{"compound": "adsorbed SiH3Cl on bare Ir(111)", "system": "coverage 0.98 per nm², reacted: split into SiCl (on Ir) and 3 × H (on Ir), 3 Si-H bonds opened", "method": "RPBE", "shortest bond from adsorbate Si to surface Ir [Å]": 2.30}
{"compound": "SiF adsorbed on Si-terminated IrSi(011) (axes b < a < c)", "method": "rev-vdW-DF2", "shortest bond from adsorbate Si to surface Ir [Å]": 2.39, "shortest bond from adsorbate Si to surface Si [Å]": 2.58, "F-Si bond length within the adsorbate [Å]": 1.61}